At the RPBE on rescaled r2SCAN geometries level, cleavage through a sheet of Se on Cu sites in the (100) plane of Cu (Fm-3m) (3.92 Se per nm² or 1 per 4 primitive cells of the plane, neutral cell, cut between atomic planes 1.79 Å apart) (remark: not checked against measurements) shows a relaxed W_sep (total for the two surfaces) of 1.615 J/m2.